Simulation summary

Task: estimate the DFT-r2SCAN result for tetragonal ErPt₂Si₂ (space group #139).
Answer: formation energy per atom -1.04 eV per atom

Q: What does DFT-r2SCAN give for orthorhombic AsTe₂Th₂ (space group #63)?
A: The formation energy per atom is -1.39 eV per atom.

Q: What does DFT-r2SCAN give for monoclinic GaPd₂Pt₃ (space group #12)?
A: The formation energy per atom is -0.29 eV per atom.

Task: estimate the DFT-r2SCAN result for PdIn2 (space group Fm-3m).
Answer: formation energy per atom -0.48 eV per atom

Task: estimate the DFT-r2SCAN result for hexagonal PPrPt (space group #194).
Answer: formation energy per atom -1.49 eV per atom

Q: What does DFT-r2SCAN give for CaMg2F6 (space group P-31m)?
A: The formation energy per atom is -3.97 eV per atom.

Task: estimate the DFT-PBE result for tetragonal LaPtZr (space group #139).
Answer: formation energy per atom -0.72 eV per atom

Task: estimate the DFT-r2SCAN result for Chevrel-phase Mo₆S₈Tl.
Answer: formation energy per atom -0.78 eV per atom

Task: estimate the DFT-r2SCAN result for tetragonal BeCdF₄ (space group #141).
Answer: formation energy per atom -3.00 eV per atom

Q: What does DFT-r2SCAN give for orthorhombic Cu₄LaRh (space group #65)?
A: The formation energy per atom is -0.31 eV per atom.

Task: estimate the DFT-r2SCAN result for Ba3Rh7B6 (space group F222).
Answer: formation energy per atom -0.52 eV per atom

Task: estimate the DFT-r2SCAN result for Zr2SnH3 (space group P-3m1).
Answer: formation energy per atom -0.50 eV per atom

Task: estimate the DFT-r2SCAN result for BaSrSb (space group I4/mmm).
Answer: formation energy per atom -1.11 eV per atom

Task: estimate the DFT-r2SCAN result for monoclinic C₂N₂S₂Sr (space group #15).
Answer: formation energy per atom -0.56 eV per atom

Q: What does DFT-r2SCAN give for K3YSi2O7 (space group P63/mmc)?
A: The formation energy per atom is -2.94 eV per atom.

Q: What does r2SCAN+rVV10 give for Ga3AlAs4 (space group P63mc)?
A: The formation energy per atom is -0.47 eV per atom.

Q: What does DFT-r2SCAN give for BaIn2O4 (space group P2/c)?
A: The formation energy per atom is -2.15 eV per atom.

Task: estimate the DFT-r2SCAN result for trigonal LuO₆SbSn (space group #149).
Answer: formation energy per atom -2.33 eV per atom

Task: estimate the DFT-r2SCAN result for hexagonal BePtSr (space group #194).
Answer: formation energy per atom -0.66 eV per atom

Q: What does DFT-PBE give for cubic AsIrSc (space group #216)?
A: The formation energy per atom is -0.79 eV per atom.

Task: estimate the r2SCAN+rVV10 result for monoclinic Br₂ClCu₃ (space group #12).
Answer: formation energy per atom -0.39 eV per atom

Task: estimate the DFT-PBE result for rhombohedral LaNi₃Y (space group #166).
Answer: formation energy per atom -0.32 eV per atom

Q: What does r2SCAN+rVV10 give for monoclinic HfLa₂Te₅ (space group #12)?
A: The formation energy per atom is -1.49 eV per atom.

Task: estimate the DFT-r2SCAN result for tetragonal GePaPt₃ (space group #129).
Answer: formation energy per atom -0.82 eV per atom